Computed values

| compound | system | functional | remark | result |
|---|---|---|---|---|
| amorphous indium zinc oxide with an atomic In:Zn ratio of 5:1 | In atom (bonded to 6 O and 1 H; to 6 O without the defect; 1.98 Å from the defect) at interstitial H (charge -1; as H on metal; nearest metals In at 1.9 Å, In at 2.0 Å, In at 2.9 Å, Zn at 3.1 Å and Zn at 3.4 Å) | HSE06 on r²SCAN geometries | such values missed their lab check, which had only other elements; a learned potential made the glass; usually not the lowest form at this charge | ¹¹⁵In quadrupole coupling C_Q (eQV_zz/h) -175 MHz |
| am-In2O3 | In atom (bonded to 5 O; 3.23 Å from the defect) at an O vacancy holding two H (charge +2; as one H on metal and a hydroxyl; the missing O was bonded to 3 In; nearest metals In at 2.2 Å, In at 2.3 Å, In at 2.4 Å, In at 3.2 Å and In at 3.2 Å) | LAK on r²SCAN geometries | such values missed their lab check, which had only other elements; a learned potential made the glass | ¹¹⁵In quadrupole coupling C_Q (eQV_zz/h) -258 MHz |
| amorphous In-Ga-Zn oxide (In:Ga:Zn = 4:1:1) | In atom (neighbours O at 2.05, 2.07, 2.16, 2.19 and 2.29 Å; nearest metal In at 3.16 Å; 1.97 Å from the defect) at an O vacancy (charge +2; the missing O was bonded to 4 In; nearest metals In at 2.0 Å, In at 2.3 Å, In at 2.5 Å, In at 2.6 Å and In at 3.1 Å) | LAK on r²SCAN geometries | such values missed their lab check, which had only other elements; a learned potential made the glass; includes a lasting rearrangement of the glass | ¹¹⁵In quadrupole coupling C_Q (eQV_zz/h) -219 MHz; EFG asymmetry parameter η 0.26 |
| amorphous In-Ga-Zn oxide (In:Ga:Zn = 10:1:1) | In atom (bonded to 5 O; 3.89 Å from the defect) at interstitial H (charge -1; as a hydroxyl; nearest metals In at 2.4 Å, In at 2.5 Å, In at 2.7 Å, In at 2.9 Å and Ga at 3.2 Å) | r²SCAN | such values missed their lab check, which had only other elements; a learned potential made the glass; it may ionize in a larger cell; metals trap two of the electrons, and in HSE06 such forms are almost never as stable as charge +1; includes a lasting rearrangement of the glass | ¹¹⁵In quadrupole coupling C_Q (eQV_zz/h) 340 MHz; EFG asymmetry parameter η 0.79 |